Computed values

We ran r²SCAN on Sc-site Mo at the [001] symmetric tilt Σ5 (210) boundary in the L1₂ intermetallic Al3Sc (substituting on the most compressed Sc site, one solute atom per 1.12 nm²) (remark: not checked against measurements) and found that its segregation energy from a substitutional site in bulk Al3Sc (negative if bound) is -0.42 eV.